At the ωB97M-V/SMD//B3LYP-D4 with no outer waters level, aqueous [Cu(CH2N5)(OH)(H2O)3] (square pyramidal, doublet, ligand bound by 1 ring N; ligand, in any protonation state: 5-aminotetrazolate) shows an IAO net charge q(Cu) of 1.40 e, an intrinsic atomic orbital charge on the 5-aminotetrazolate ligand of -0.75 e, a net charge of the coordinated OH group in the intrinsic atomic orbital basis of -0.77 e, an average IAO charge per water ligand of 0.04 e, a partial charge on the most positive H atom from intrinsic atomic orbital analysis of 0.432 e and a spin population at the Cu center of 0.74.